{"compound": "Fe₂NbGe₂", "space_group": "#57", "method": "PBE", "lattice constant a [Å]": 7.498, "lattice constant b [Å]": 7.266, "lattice constant c [Å]": 5.105}
{"compound": "PdNi₂ZnSb₄", "space_group": "#10", "system": "(100) in-plane biaxial strain of +3%", "method": "MACE-MPA-0 (machine-learned potential)", "energy relative to the unstrained cell [meV/atom]": 16.05, "mean in-plane stress, positive in tension [GPa]": 4.152}
{"compound": "WMoSe₄", "system": "free-standing 2D crystal", "method": "HSEsol", "calculated band gap [eV]": 2.13}
{"compound": "Li4NaF5", "space_group": "I4/mmm", "method": "PBE", "mean electron mass [electron masses]": 0.85}